Calculated properties

| formula | space group | functional | ratio of bulk to shear moduli (K/G) | speed of sound (longitudinal) [km/s] | shear-wave speed c_s [km/s] | mean acoustic wave velocity [km/s] | θ_Debye [K] | κ_min [W/m-K] |
|---|---|---|---|---|---|---|---|---|
| Bi2 Fe1 Ga1 O6 | P1, triclinic | r²SCAN+U | 1.77 | 4.24 | 2.41 | 2.68 | 336 | 0.89 |
| La1 Mn5 O15 Sr4 | C2/m, monoclinic | r²SCAN+U | 1.50 | 7.61 | 4.52 | 5.00 | 666 | 1.9 |